Compound & Space group & System & Theory & Remark & Result \\
\hline
wurtzite AlN & P63mc & Na on Al's site, charge -2, no free-carrier scattering, 1e20 defects/cm³, averaged over directions & r2SCAN + T-matrix and Boltzmann transport & this method missed its lab check on dopants that give free carriers; the defect's scattering is probably a little low & κ$_L$ (300 K, boundary MFP 20 nm) 28.0 W m⁻¹ K⁻¹; κ$_L$ (300 K, boundary MFP 100 nm) 58.3 W m⁻¹ K⁻¹; κ$_L$ (300 K, boundary MFP 1000 nm) 105 W m⁻¹ K⁻¹ \\
4H-carborundum & - & indium incorporated on the carbon sublattice, 4H polytype, hexagonal (h) C site, charge -1, no free-carrier scattering, averaged over directions & HSE06 (partly with r2SCAN force constants) + T-matrix and Boltzmann transport & the same calculation in r2SCAN missed its lab check on dopants that give free carriers; the defect's scattering is probably a little low; from a small supercell, whose images affect the defect strongly & κ$_{lat}$(300 K) at a defect concentration of 1×10¹⁷ cm⁻³ 465 W m⁻¹ K⁻¹; phonon thermal conductivity at 300 K and a defect density of 1 × 10¹⁸ cm⁻³ 430 W m⁻¹ K⁻¹; phonon thermal conductivity at 300 K and a defect density of 1 × 10¹⁹ cm⁻³ 320 W m⁻¹ K⁻¹; lattice thermal conductivity at 300 K for a defect concentration of 1 × 10²⁰ cm⁻³ 144 W m⁻¹ K⁻¹ \\
gallium mononitride & - & interstitial hydrogen, charge +1, no free-carrier scattering, averaged over directions & PBEsol (partly with r2SCAN force constants) + T-matrix and Boltzmann transport & the same calculation in r2SCAN missed its lab check on dopants that give free carriers; the defect's scattering is probably a little low; rough, as an atom is too loosely held to be harmonic & κ$_{lat}$(300 K) at a defect concentration of 1×10¹⁷ cm⁻³ 223 W m⁻¹ K⁻¹; phonon thermal conductivity at 300 K and a defect density of 1 × 10¹⁸ cm⁻³ 212 W m⁻¹ K⁻¹; phonon thermal conductivity at 300 K and a defect density of 1 × 10¹⁹ cm⁻³ 171 W m⁻¹ K⁻¹; lattice thermal conductivity at 300 K for a defect concentration of 1 × 10²⁰ cm⁻³ 90.2 W m⁻¹ K⁻¹; κ$_L$ at 300 K with 1 × 10²¹ defects/cm³ 34.6 W m⁻¹ K⁻¹ \\
BN & F-43m & interstitial Ni, charge +2, 2 unpaired electrons, no free-carrier scattering & HSE06 (partly with r2SCAN force constants) + T-matrix and Boltzmann transport & the same calculation in r2SCAN missed its lab check on dopants that give free carriers; the defect's scattering is probably a little low; leaves out scattering by the defect's spin or reorientation & κ$_{lat}$(300 K) at a defect concentration of 1×10¹⁷ cm⁻³ 898 W m⁻¹ K⁻¹; phonon thermal conductivity at 300 K and a defect density of 1 × 10¹⁸ cm⁻³ 849 W m⁻¹ K⁻¹; phonon thermal conductivity at 300 K and a defect density of 1 × 10¹⁹ cm⁻³ 627 W m⁻¹ K⁻¹; lattice thermal conductivity at 300 K for a defect concentration of 1 × 10²⁰ cm⁻³ 274 W m⁻¹ K⁻¹ \\
alpha-aluminum(III) oxide & R$\bar{3}$c & interstitial lithium, charge +1, no free-carrier scattering, 1e20 defects/cm³ & HSE06 (partly with r2SCAN force constants) + T-matrix and Boltzmann transport & the same calculation in r2SCAN missed its lab check on dopants that give free carriers; the defect's scattering is probably a little low & κ$_{lat}$ perpendicular to c at 300 K 34.1 W m⁻¹ K⁻¹; lattice contribution to the thermal conductivity in the c direction at 300 K 35.3 W m⁻¹ K⁻¹ \\
C & Fd-3m & interstitial Mn, charge +1, no free-carrier scattering & HSE06 (partly with r2SCAN force constants) + T-matrix and Boltzmann transport & the same calculation in r2SCAN missed its lab check on dopants that give free carriers; rough, as it's largely extrapolated to long waves; from a small supercell, whose images affect the defect strongly & κ$_L$ at 300 K with 1 × 10²¹ defects/cm³ 95.3 W m⁻¹ K⁻¹ \\
cubic boron monophosphide & - & antimony incorporated on the boron sublattice, charge +2, no free-carrier scattering, 1e20 defects/cm³ & PBEsol (partly with r2SCAN force constants) + T-matrix and Boltzmann transport & the same calculation in r2SCAN missed its lab check on dopants that give free carriers; from a small supercell, whose images affect the defect strongly & LTC at 300 K with the defect modelled solely by its mass difference ΔM 138 W m⁻¹ K⁻¹; phonon thermal conductivity at 300 K with defect-induced force-constant changes but no mass difference 274 W m⁻¹ K⁻¹ \\
α-Ga2O3 & R-3c & interstitial Fe, charge +2, 4 unpaired electrons, no free-carrier scattering, 1e20 defects/cm³, averaged over directions & r2SCAN + T-matrix and Boltzmann transport & this method missed its lab check on dopants that give free carriers; the defect's scattering is probably a little low; leaves out scattering by the defect's spin or reorientation & κ$_L$ (300 K, massless defect, IFC perturbation only) 12.5 W m⁻¹ K⁻¹ \\
zinc monoxide & - & indium incorporated on the zinc sublattice, charge +1, no free-carrier scattering, averaged over directions & PBEsol (partly with r2SCAN force constants) + T-matrix and Boltzmann transport & the same calculation in r2SCAN missed its lab check on dopants that give free carriers; the defect's scattering is probably a little low & κ$_{lat}$(300 K) at a defect concentration of 1×10¹⁷ cm⁻³ 46.4 W m⁻¹ K⁻¹; phonon thermal conductivity at 300 K and a defect density of 1 × 10¹⁸ cm⁻³ 46.2 W m⁻¹ K⁻¹; phonon thermal conductivity at 300 K and a defect density of 1 × 10¹⁹ cm⁻³ 44.5 W m⁻¹ K⁻¹; lattice thermal conductivity at 300 K for a defect concentration of 1 × 10²⁰ cm⁻³ 35.8 W m⁻¹ K⁻¹; κ$_L$ at 300 K with 1 × 10²¹ defects/cm³ 18.6 W m⁻¹ K⁻¹ \\
beta-trisilicon tetranitride & - & lithium incorporated on the silicon sublattice, charge -3, no free-carrier scattering, 1e20 defects/cm³, averaged over directions & r2SCAN + T-matrix and Boltzmann transport & this method missed its lab check on dopants that give free carriers; the defect's scattering is probably a little low; this method makes the pure crystal's conductivity far too high & phonon thermal conductivity at 300 K with defect-induced force-constant changes but no mass difference 90.6 W m⁻¹ K⁻¹ \\
aluminium arsenide & - & interstitial hydrogen, charge -1, no free-carrier scattering & PBEsol (partly with r2SCAN force constants) + T-matrix and Boltzmann transport & the same calculation in r2SCAN missed its lab check on dopants that give free carriers; the defect's scattering is probably a little low & κ$_{lat}$(300 K) at a defect concentration of 1×10¹⁷ cm⁻³ 70.4 W m⁻¹ K⁻¹; phonon thermal conductivity at 300 K and a defect density of 1 × 10¹⁸ cm⁻³ 68.9 W m⁻¹ K⁻¹; phonon thermal conductivity at 300 K and a defect density of 1 × 10¹⁹ cm⁻³ 58.6 W m⁻¹ K⁻¹; lattice thermal conductivity at 300 K for a defect concentration of 1 × 10²⁰ cm⁻³ 32.1 W m⁻¹ K⁻¹; κ$_L$ at 300 K with 1 × 10²¹ defects/cm³ 12.6 W m⁻¹ K⁻¹ \\
zinc-blende AlP & F-43m & O on P's site, charge +1, O relaxed off the site, no free-carrier scattering, 1e20 defects/cm³ & PBEsol (partly with r2SCAN force constants) + T-matrix and Boltzmann transport & the same calculation in r2SCAN missed its lab check on dopants that give free carriers & LTC at 300 K with the defect modelled solely by its mass difference ΔM 76.6 W m⁻¹ K⁻¹ \\
gallium monophosphide & - & hafnium incorporated on the gallium sublattice, charge +1, no free-carrier scattering, 1e20 defects/cm³ & HSE06 (partly with r2SCAN force constants) + T-matrix and Boltzmann transport & the same calculation in r2SCAN missed its lab check on dopants that give free carriers; from a small supercell, whose images affect the defect strongly & LTC at 300 K with the defect modelled solely by its mass difference ΔM 39.8 W m⁻¹ K⁻¹ \\
zincblende Ge$_{0.5}$Si$_{0.5}$ & - & indium incorporated on the silicon sublattice, ordered model, charge -1, no free-carrier scattering & r2SCAN + T-matrix and Boltzmann transport & this method missed its lab check on dopants that give free carriers; the real, disordered material conducts heat much less well & κ$_{lat}$(300 K) at a defect concentration of 1×10¹⁷ cm⁻³ 127 W m⁻¹ K⁻¹; phonon thermal conductivity at 300 K and a defect density of 1 × 10¹⁸ cm⁻³ 119 W m⁻¹ K⁻¹; phonon thermal conductivity at 300 K and a defect density of 1 × 10¹⁹ cm⁻³ 90.4 W m⁻¹ K⁻¹; lattice thermal conductivity at 300 K for a defect concentration of 1 × 10²⁰ cm⁻³ 47.2 W m⁻¹ K⁻¹; κ$_L$ at 300 K with 1 × 10²¹ defects/cm³ 18.4 W m⁻¹ K⁻¹ \\
cubic boron monoarsenide & - & sulfur incorporated on the arsenic sublattice, charge +1, no free-carrier scattering, 1e20 defects/cm³ & r2SCAN + T-matrix and Boltzmann transport & this method missed its lab check on dopants that give free carriers & LTC at 300 K with the defect modelled solely by its mass difference ΔM 271 W m⁻¹ K⁻¹; phonon thermal conductivity at 300 K with defect-induced force-constant changes but no mass difference 570 W m⁻¹ K⁻¹ \\
cubic diindium trioxide & - & copper incorporated on the indium sublattice, S6-symmetric In site, neutral, 2 unpaired electrons, 1e20 defects/cm³ & r2SCAN + T-matrix and Boltzmann transport & this method missed its lab check; leaves out scattering by the defect's spin or reorientation & κ$_L$ (300 K, boundary MFP 20 nm) 3.65 W m⁻¹ K⁻¹; κ$_L$ (300 K, boundary MFP 100 nm) 6.10 W m⁻¹ K⁻¹; κ$_L$ (300 K, boundary MFP 1000 nm) 10.3 W m⁻¹ K⁻¹ \\